First-principles data

linear response in r2SCAN gives Ti6Ge5 (Ibam, No. 72) an electron-phonon coupling constant λ of 0.77. linear response in r2SCAN predicts that Ti6O (P-31c, No. 163) has an electron-phonon coupling constant λ of 0.48. linear response in r2SCAN predicts that Sc5O6 (C2/m, No. 12) has an electron-phonon coupling constant λ of 0.595. linear response in r2SCAN gives Sc2Ni3Be (P6_3/mmc, No. 194) an electron-phonon coupling constant λ of 0.34. linear response in r2SCAN predicts that La4Mg (I4/m, No. 87) (spin-orbit: if heavy) has an electron-phonon coupling constant λ of 1.87. linear response in r2SCAN predicts that MoGa12 (Im-3m, No. 229) has an electron-phonon coupling constant λ of 0.21. linear response in r2SCAN gives Pb2La4ICl2 (P-3m1) an electron-phonon coupling constant λ of 0.32. linear response in r2SCAN predicts that Sc4Ga3Sn (Imm2) has an electron-phonon coupling constant λ of 0.30. linear response in r2SCAN gives NiIrSi (F-43m, No. 216) an electron-phonon coupling constant λ of 0.18. linear response in r2SCAN predicts that Ag3SiS4 (Pmn21) (spin-orbit: if heavy) has an electron-phonon coupling constant λ of 0.83. linear response in r2SCAN gives La3Ni2In7 (Cmmm, No. 65) an electron-phonon coupling constant λ of 0.62. linear response in r2SCAN predicts that Sc4Se3S (Cmmm) has an electron-phonon coupling constant λ of 0.55. linear response in r2SCAN gives Sc3IrB7 (Cmcm, No. 63) an electron-phonon coupling constant λ of 0.24. linear response in r2SCAN predicts that Y4GaS3 (I4/mmm, No. 139) has an electron-phonon coupling constant λ of 0.21. linear response in r2SCAN predicts that Ti4GeN3 (P6_3/mmc, No. 194) has an electron-phonon coupling constant λ of 0.55. linear response in PBEsol gives LiNiBe4 (F-43m, No. 216) an electron-phonon coupling constant λ of 0.49.